{"formula": "elementary step Si2H6* → SiH3SiH2* + H* on CoSi(100) (Co/Si termination, CO precoverage 3.4 nm⁻²)", "case": "1.17 nm² surface supercell", "xc": "RPBE//rev-vdW-DF2", "remark": "no saddle was found on the path", "energy of the proposed path's top above the separately adsorbed products [eV]": 0.47, "energy of the proposed path's top relative to the gas-phase reactant [eV]": -1.24}
{"formula": "SiH2I2* → SiH2I* + I* on Nb-precovered, Si-terminated NbSi2(10-12) (16.9 Nb/nm²)", "case": "1.53 nm² surface supercell", "xc": "RPBE//rev-vdW-DF2", "remark": "the surface itself rearranges; the layer rearranges into a lower form than its reference; an adsorbed state may be short-lived; the layer has a lower arrangement that the search missed; the layer is metastable; no saddle, as the path falls straight to the products; a reactant or product has no intact minimum; further bonds break past the saddle", "energy of the proposed path's top above the separately adsorbed products [eV]": 3.44}